Calculated properties

| formula | space group | system | method | remark | result |
|---|---|---|---|---|---|
| the gas-phase reaction Al(CH3CH(CH2)CH3)2Cp → Al(CH3CH(CH2)CH3)2 + Cp | - | - | PBE0-D3(BJ) | not checked against measurements | enthalpy of reaction at 298 K 330.3 kJ/mol; entropy of reaction at 298 K and 1 bar 202 J/(mol K) |
| clean monoclinic HfO2(-111) surface | - | F atom (bonded to S, and to Hf of the surface) of intact adsorbed SF6, 0.76 nm⁻² coverage | r2SCAN on r2SCAN+rVV10 geometries | - | ground-state partial charge on F from Bader analysis -0.69 e |
| (0001) surface of graphite | - | one impact of a neutral 36 eV Ar atom, incident along the normal, aimed at a point 0.1 Å from the highest C atom, on a line that passes 0.10 Å from C at the top and 1.36 Å from C at the top, slab at 0 K | r2SCAN molecular dynamics | not checked against measurements; one trajectory, not a mean | final count N_broken of broken slab bonds 0.00 |
| tetragonal (P42/nmc) ZrO2 with Si on 3.12% of the cation sites | - | stress-free, one quasi-random Zr31SiO64 cell | r2SCAN+rVV10 | - | average AIM (Bader) charge of Si 3.30 e; average AIM (Bader) charge of Zr 2.70 e; average AIM (Bader) charge of O -1.36 e |
| Mo(CO)2 surface species on a Mo3Si(110) slab with silicon termination | - | - | rev-vdW-DF2 | this method missed its lab check | ΔE_f [Mo(s), CH4(g), H2O(g), H2(g) reference] 3.11 eV |
| the reaction cyclo[CH(SiH2)CHCHCHCH]* → cyclo[CH(SiH)CHCHCHCH]* + H* on Sc/Si-terminated ScSi(010) (axes c < a < b) | - | - | optB88-vdW//rev-vdW-DF2 | not checked against measurements; the program warned about an electronic state | energy of reaction with all species adsorbed separately 0.06 eV |
| gas-phase reaction YF → Y + F | - | - | r2SCAN-D4//PBE0-D3(BJ) | not checked against measurements | bond strength as the dissociation enthalpy at T = 298 K 661.7 kJ/mol |
| uncovered Mo(110) substrate | - | one impact of a neutral 15 eV Ar atom, incident along the normal, aimed at a point 0.1 Å from the middle of the widest gap between the top atoms, on a line that passes 1.56 Å from Mo at the top and 1.72 Å from Mo at the top, slab at 0 K | r2SCAN molecular dynamics | one trajectory, not a mean | kinetic energy of all atoms neither sputtered nor reflected at the end of the run (211 fs) 5.65 eV; ΔE_pot at end of run (211 fs) 5.11 eV; total energy absorbed by the damping that represents the bulk at the final time of 211 fs 1.23 eV |
| beta-Si3N4 | P63/m | Ge on Si's site next to interstitial O, charge -1, spin 1/2, about C1 symmetry, nucleus: Ge with 4 N at 1.82 to 1.83 Å, part of the defect, 2.71 Å from the atom with the most spin | HSE06 hybrid DFT | this charge is never the stable one | e²qQ/h of ⁷³Ge 11.0 MHz; electric field gradient asymmetry parameter 0.49; integrated spin magnetization in the atom's Voronoi volume -0.004 electrons; site-projected net spin of p character (PAW sphere) -0.002 electrons |
| bare m-WO3(001) surface | - | ordered monolayer of the thiol C12H10S (R-SH → RS* + H*, R = biphenyl-4-yl, H* on a surface anion) | optB88-vdW on rev-vdW-DF2 geometries | not checked against measurements; a small difference, which magnifies errors; at one density or more, protons moved, so the layer isn't quite the equation's product | grafting energy per additional molecule between grafting densities of 1.84 and 3.69 nm⁻² (negative = favourable) -1.8 eV |
| formation of the NH3⁺/GeH2⁻ ion pair in electron collisions with free GeH2(NH3) molecules | - | - | CCSD(T)//ωB97X-D3(BJ) | not checked against measurements | thermodynamic threshold (T = 0 K) 9.95 eV |
| amorphous In-Ga-Zn oxide (In:Ga:Zn = 5:1:6) | - | O atom (bonded to 3 In and 1 Zn; 2.82 Å from the defect) at an O vacancy holding one H (charge +1; as H on metal; the missing O was bonded to 2 In and 2 Zn; nearest metals Zn at 1.9 Å, In at 2.0 Å, In at 2.2 Å, Zn at 2.4 Å and Zn at 3.0 Å) | LAK on r2SCAN geometries | such values missed their lab check; a learned potential made the glass | C_Q (e²qQ/h) of ¹⁷O -2.14 MHz |